crystal	system	method	remark	result	lab value
H as an interstitial at the interface of C49-TiSi2(010) on Si(001)	1.69×10¹⁴ per cm²	r2SCAN	another sort of site lies lower; the contact is strongly strained; an idealized interface; this method failed its lab check	energy of an interstitial in Si away from the interface, relative to the main interface site 1.54 eV; interfacial interstitial energy relative to the main interface site 0.00 eV; substitutional site energy on the Si site in the first atomic layer of C49-TiSi2, relative to the main interface site 0.00 eV; segregation-profile energy at the Si site in the bulk-like region of C49-TiSi2, zero at the main interface site 0.77 eV; energy cost of moving the impurity from the main interface site to an interstitial site in bulk C49-TiSi2 0.93 eV	-
Au(111)/polar orthorhombic hafnia-structured HfO2(210)	-	r2SCAN+rVV10 with HSE06 band edges	-	n-type barrier height 3.37 eV	Au on HfO2: Schottky barrier for electrons 3.7 eV (film, internal photoemission)
Sc2Sb on a ZnO(000-1) substrate	-	r2SCAN	-	areal energy density of the interface -5.16 J/m²	-
orthorhombic GeSe(100)/trigonal Te(10-10)	-	r2SCAN+rVV10	-	separation work 0.32 J/m²; shortest interatomic distance across the interface 3.23 Å; dipole-induced potential shift at the interface -0.03 eV	-
V3Pt on Ge(110)	-	r2SCAN with HSE06 band edges	this method failed its lab check	n-type barrier height 0.51 eV; p-type barrier height 0.14 eV	-
tetragonal TiAl(101)/scheelite-type CaZnF4(112) interface	-	r2SCAN+rVV10 with HSE06 band edges	this method failed a lab check: a barrier's change between two metals on one substrate	n-type barrier height 1.51 eV; p-type barrier height 6.31 eV	-
fluorite-type NiSi2(110)/tetragonal TiAl3(112)	-	r2SCAN+rVV10	-	separation work 2.72 J/m²; shortest interatomic distance across the interface 2.46 Å; interfacial contact potential 0.48 eV	-
rhombohedral Ni3S2(01-12)/rhombohedral RbIO3(11-20) interface	-	r2SCAN+rVV10 with HSE06 band edges	this method failed a lab check: a barrier's change between two metals on one substrate	n-type barrier height 1.08 eV; p-type barrier height 2.51 eV	-
Gd on a BeTe(110) substrate	-	r2SCAN with HSE06 band edges	this method failed a lab check: a barrier's change between two contacts on one III–V crystal; this method failed a lab check: a barrier's change between two nitrides or other such compounds on Si or Ge; 4f levels left out	n-type barrier height 0.85 eV; p-type barrier height 1.55 eV	-
B2 YAg(110)/trigonal HfS2(0001)	-	r2SCAN+rVV10	this method failed a lab check: work of separation	separation work 1.55 J/m²	-
a-ZrO2 with a Cd3Al overlayer	-	r2SCAN with HSE06 band edges	a learned potential made the glass; doubtful	p-type barrier height 4.211 eV	-
Cu3Au(111)/polar orthorhombic hafnia-structured ZrO2(100)	-	r2SCAN+rVV10	-	interfacial separation 2.15 Å	-